First-principles data

With PBE+D3(BJ), we obtain for ZrSnTe4 [P3m1, trigonal] (-1.6% (0001) biaxial strain) a DOS within ~0.2 eV of E_F of 0.452 states/eV per atom, a strain energy of 3.899 meV atom⁻¹ and an average in-plane stress (tensile positive) of -1.252 GPa. Calculations on alpha-Ta2C [P-3m1] (at 20 GPa) with SCAN yield a DOS within ~0.2 eV of E_F of 0.216 states/eV per atom.